formula, space group, functional, result
Li2MnN2, "Ibam, No. 72", DFT (r2SCAN), theoretical energy band gap 0.58 eV
Cs2TlF5, Cmcm, DFT (r2SCAN), net magnetization 0.00 Bohr magnetons per atom
Zr6Ta3Mo2C9, I4/mmm, DFT (r2SCAN), largest site-resolved magnetic moment 0.96 Bohr magnetons; magnetization 0.00 T; absolute spin polarisation at the Fermi level 0.0 %; FM stabilisation energy against the most favourable competing order -109 meV per magnetic atom
cubic perovskite RbSnI3, -, HSEsol, net magnetization 0.00 Bohr magnetons per atom